DFT results

* Hf3ZrTiN5 in R3m, #160, v_{Zr}[0] defect, 40-atom supercell, elemental reference states: PBEsol formation energy 2.83 eV